Al₅Ga₃ (Cmmm); SCAN; enthalpy of formation 0.02 eV per atom
BeCd2Hg2Se5 (I-4m2); r2SCAN+SOC; average volume per atom 26.4 A^3/atom
Al₄Pd₂Au (Cmmm); PET-OMat-S (machine-learned potential); average volume per atom 16.3 A^3/atom
Al₂MgSe₄ (I-4); r2SCAN+D3(BJ) (remark: doubtful: it includes the strain energy of another functional's geometry); enthalpy of formation -1.15 eV per atom
TaTe₂H (R3m); MACE-MPA-0+D3(BJ) (machine-learned potential) (remark: without LO-TO splitting); highest phonon wavenumber at q = 0 (without LO–TO splitting) 964 cm-1
RuHfZr (I4mm); SOGGA; average volume per atom 18.1 A^3/atom
ZrHfO (P3m1), sheared by +3.6% between the [0001] and [1-100] axes; OFR2; calculated energy band gap 0.00 eV
MoV₄ (R-3m), at p = 4 GPa; DFT-LDA; density of electronic states g(E) within roughly 0.2 eV on either side of the Fermi level 1.366 states/eV per atom
CdSrBa₂S₄ (Cmmm); RS-DDH; calculated Eg (direct) 2.611 eV
HgCd₂MgSe₄ (I-42m); DFT-LDA; average volume per atom 27.0 A^3/atom
SnW₃S₇Se (P3m1); rVV10; single-crystal elastic constant C33 55.17 GPa; single-crystal elastic constant C44 2.38 GPa; ν (Hill average) 0.323
Hg₆BeTe₇ (R3m); r²SCAN; crystallographic density Dx 7.417 g/cc; mean nearest-neighbor separation 2.754 Å; unit-cell edge length a 4.560 Å; cell parameter along the c axis 78.55 Å; average Be-site bond length (4 nearest neighbors) 2.637 Å